Calculated properties

Cd7ZnTe8 (F-43m), Al incorporated on the Zn sublattice
functional: r²SCAN+rVV10 with HSE06 band edges
E(0/+1) - E_VBM: 1.59 eV
E_CBM - E(0/+1): 0.01 eV

HgZnSe2 (Pna21), Pm incorporated on the Hg sublattice, in the growth that favours it most
functional: r²SCAN+rVV10 with HSE06 band edges
formation energy with the Fermi level at midgap: 0.96 eV